r2SCAN gives CoPt2Cu3 (Pmmm) ((001)-plane biaxial strain: +1%) a density of states within about 0.2 eV of the Fermi level of 0.490 states/eV per atom, a spin polarisation near the Fermi level of -34.71 %, a largest spin moment on one atom of 2.202 μB, an orbital moment of the most magnetic element of 0.055 μB, an energy relative to the unstrained cell of 2.476 meV/atom and a mean in-plane stress, positive in tension of 3.087 GPa.
PBEsol gives B2 PdAl (Pm-3m) (-0.8% biaxial strain in the (001) plane) a density of states within about 0.2 eV of the Fermi level of 0.315 states/eV per atom and a mean Fermi velocity of 10.45 10⁵ m/s.
AM05 gives HfRu2Cu (P4/mmm) (at 8 gigapascals) a density of states within about 0.2 eV of the Fermi level of 1.120 states/eV per atom and a mean Fermi velocity of 3.365 10⁵ m/s.
LDA predicts that CoZn8 (P-62m) has a density of states within about 0.2 eV of the Fermi level of 0.412 states/eV per atom, a spin polarisation near the Fermi level of -38.74 % and a largest spin moment on one atom of 0.355 μB.